Computed values

Q: What does GGA-PBEsol give for ordered Mg0.6Hg0.4S0.2Se0.8 (R3m)?
A: The frequency of the lowest Γ-point optical mode (negative values denote imaginary frequencies) is 19.37 cm⁻¹.

Task: estimate the r²SCAN result for Ba2CuAu (P63/mmc).
Answer: frequency of the lowest Γ-point optical mode (negative values denote imaginary frequencies) 10.58 cm⁻¹

Task: estimate the GGA-PBEsol result for Ag2Li6B (Fm-3m).
Answer: frequency of the lowest Γ-point optical mode (negative values denote imaginary frequencies) 37.25 cm⁻¹

Task: estimate the GGA-PBEsol result for Li4OI2 (I4/mmm).
Answer: frequency of the lowest Γ-point optical mode (negative values denote imaginary frequencies) 64.25 cm⁻¹, mean electronic dielectric constant ε∞ 4.260, phonon thermal conductivity perpendicular to the c-axis at 300 K 2.509 W/m·K, lattice thermal conductivity κL along c at 300 K 0.863 W/m·K and directionally averaged long-wavelength refractive index 2.064

Task: estimate the GGA-PBEsol result for ScInGe2O7 (C2).
Answer: frequency of the lowest Γ-point optical mode (negative values denote imaginary frequencies) 13.46 cm⁻¹, mean electronic dielectric constant ε∞ 3.937 and directionally averaged long-wavelength refractive index 1.984

Q: What does r²SCAN give for ordered CdSnS1.5Se0.5 (R3m) (using the Pb2Sn2S3Se cell parameters)?
A: The frequency of the lowest Γ-point optical mode (negative values denote imaginary frequencies) is -30.35 cm⁻¹.

Task: estimate the HSE result for L12 Rh3Ta (under uniaxial strain of -2.4% in the [001] direction).
Answer: frequency of the lowest Γ-point optical mode (negative values denote imaginary frequencies) 126.2 cm⁻¹

Task: estimate the r²SCAN result for cobalt sulfarsenide (Pmn21) ([010]–[001] shear strain: +2.4%).
Answer: frequency of the lowest Γ-point optical mode (negative values denote imaginary frequencies) 161.4 cm⁻¹

Q: What does r²SCAN give for Al4N3P (Cm) ([010]–[100] shear strain: +0.75%)?
A: The frequency of the lowest Γ-point optical mode (negative values denote imaginary frequencies) is 160.0 cm⁻¹.

Q: What does HSE give for ordered Zr0.5Ti0.5V2Mo3 (C2/m)?
A: The frequency of the lowest Γ-point optical mode (negative values denote imaginary frequencies) is 116.9 cm⁻¹.

Task: estimate the r²SCAN result for Hg3BeS2Se2 (Fmm2) (-1% isotropic strain within the (001) plane).
Answer: frequency of the lowest Γ-point optical mode (negative values denote imaginary frequencies) 20.12 cm⁻¹

Q: What does PET-OMAD-S (machine-learned potential) give for AlGa4As3N2 (C2) (8 GPa)?
A: The frequency of the lowest Γ-point optical mode (negative values denote imaginary frequencies) is 103.1 cm⁻¹.

Task: estimate the GGA-PBEsol result for MgLiCuSnS4 (I-4).
Answer: frequency of the lowest Γ-point optical mode (negative values denote imaginary frequencies) 79.74 cm⁻¹

Q: What does N12 give for BaCaO2 (P63/mmc)?
A: The frequency of the lowest Γ-point optical mode (negative values denote imaginary frequencies) is 66.43 cm⁻¹, the mean electronic dielectric constant ε∞ is 4.164, the directionally averaged long-wavelength refractive index is 2.041 and the Δn (ne − no) is 0.006.

Q: What does PET-MAD-S 1.6 (machine-learned potential) give for K2RbP (Fm-3m)?
A: The frequency of the lowest Γ-point optical mode (negative values denote imaginary frequencies) is 74.91 cm⁻¹.

Task: estimate the GGA-PBEsol result for 6H-zinc sulfide.
Answer: frequency of the lowest Γ-point optical mode (negative values denote imaginary frequencies) 42.06 cm⁻¹, mean electronic dielectric constant ε∞ 6.078, directionally averaged long-wavelength refractive index 2.465 and Δn (ne − no) 0.009
In the lab, ZnS (phase not stated) shows an electronic permittivity of 5.2 (optical dielectric constant). In the lab, ZnS (wurtzite, P63mc) shows a size of the birefringence of 0.004 (single crystal, at 1400 nm). In the lab, ZnS (zincblende, F-43m) shows a refractive index of 2.25 (at 10600 nm).

Task: estimate the GFN1-xTB (tight binding) result for W2TiMoSe8 (Pmm2) (remark: doubtful: it relaxed to a cell whose proportions differ from the given one's by over 8%).
Answer: frequency of the lowest Γ-point optical mode (negative values denote imaginary frequencies) 15.57 cm⁻¹

Q: What does GGA-PBEsol give for In2BP2Sb (P3m1)?
A: The frequency of the lowest Γ-point optical mode (negative values denote imaginary frequencies) is 16.37 cm⁻¹.

Q: What does r²SCAN+D3(BJ) give for ordered Hf0.5Zr0.5S1.5Se0.5 (Pm) ([001] axis strained by +2%, remaining dimensions unchanged)?
A: The frequency of the lowest Γ-point optical mode (negative values denote imaginary frequencies) is 62.11 cm⁻¹.

Q: What does PET-OMat-S+D3(BJ) (machine-learned potential) give for ordered BeSn0.5Ge0.5P2 (I-4) (-1% isotropic strain within the (001) plane)?
A: The frequency of the lowest Γ-point optical mode (negative values denote imaginary frequencies) is 113.1 cm⁻¹.

Task: estimate the r²SCAN result for MgCa2NSb (P4/mmm).
Answer: frequency of the lowest Γ-point optical mode (negative values denote imaginary frequencies) 79.00 cm⁻¹

Task: estimate the r²SCAN result for BiNbO4 (Cmc21) (+2% biaxial strain in the (001) plane, other dimensions held).
Answer: frequency of the lowest Γ-point optical mode (negative values denote imaginary frequencies) -224.7 cm⁻¹, mean electronic dielectric constant ε∞ 5.872 and directionally averaged long-wavelength refractive index 2.423

Q: What does GGA-PBEsol give for ordered Ta4Al0.5Ga0.5Ge (P422)?
A: The frequency of the lowest Γ-point optical mode (negative values denote imaginary frequencies) is 92.27 cm⁻¹.

Task: estimate the PET-OMat-S (machine-learned potential) result for ordered Sr0.25Ca0.75S (P4/mmm) (under uniaxial strain of -0.75% in the [110] direction).
Answer: frequency of the lowest Γ-point optical mode (negative values denote imaginary frequencies) 73.87 cm⁻¹

Q: What does HSE give for CaYB4 (P6/mmm)?
A: The frequency of the lowest Γ-point optical mode (negative values denote imaginary frequencies) is 184.9 cm⁻¹.

Task: estimate the r²SCAN result for B1 hafnium nitride ([110]–[001] shear strain: +3.6%).
Answer: frequency of the lowest Γ-point optical mode (negative values denote imaginary frequencies) 486.4 cm⁻¹, electron-phonon coupling constant λ 0.946 and electronic mean free path at T = 300 K 4.411 nm

Task: estimate the HSE result for Ga2Ir (Immm).
Answer: frequency of the lowest Γ-point optical mode (negative values denote imaginary frequencies) 108.6 cm⁻¹

Task: estimate the r²SCAN result for SnGe (C2/m) (at 8 GPa).
Answer: frequency of the lowest Γ-point optical mode (negative values denote imaginary frequencies) 33.76 cm⁻¹

Task: estimate the r²SCAN result for ordered TiS1.75Te0.25 (R3m).
Answer: frequency of the lowest Γ-point optical mode (negative values denote imaginary frequencies) 81.79 cm⁻¹

Task: estimate the GGA-PBEsol result for Zr2RhHg (P4/mmm).
Answer: frequency of the lowest Γ-point optical mode (negative values denote imaginary frequencies) 78.28 cm⁻¹

Task: estimate the HSE result for Cu4Si (I4/m) (+2.25% uniaxial strain along [001]).
Answer: frequency of the lowest Γ-point optical mode (negative values denote imaginary frequencies) 118.3 cm⁻¹

Q: What does PET-OMAD-S+D3(BJ) (machine-learned potential) give for LiRbNa2S2 (P4mm)?
A: The frequency of the lowest Γ-point optical mode (negative values denote imaginary frequencies) is -111.4 cm⁻¹.